Simulation summary

1. Si, defect pair of N on a lattice site and Pt on a lattice site, charge 0, spin 1/2, about C1 symmetry, nucleus: Si with 1 Pt at 2.34 Å and 3 Si at 2.35 to 2.40 Å, 2.34 Å from the atom with the most spin: DD-PBE0 on HSE06 geometries (remark: this charge is never the stable one; the isotropic part lacks core polarization) isotropic ²⁹Si hyperfine coupling a -35.6 MHz, axial ²⁹Si hyperfine coupling b (A∥ = a + 2b) -6.51 MHz
2. 3C-SiC, C self-interstitial, 3C polytype, charge +1, spin 1/2, about D2 symmetry, nucleus: Si with 4 C at 1.87 to 1.90 Å, 3.08 Å from the atom with the most spin, mean of 4 alike: PBEsol on HSE06 geometries (remark: the isotropic part lacks core polarization) isotropic ²⁹Si hyperfine coupling a -4.85 MHz, axial ²⁹Si hyperfine coupling b (A∥ = a + 2b) -0.38 MHz